{"compound": "monoclinic VCa2LiN3", "space_group": "C2/m", "method": "r2SCAN+rVV10", "atomic volume [Å³ per atom]": 13}